Computed values

- gaseous NbBr5: PBE0-D3(BJ) shortest Nb-Br distance (centre to ligand) 2.417 Å, longest Nb-Br distance (centre to ligand) 2.468 Å, intrinsic atomic orbital charge on the central Nb 1.08 e, Bader charge on the central Nb 2.16 e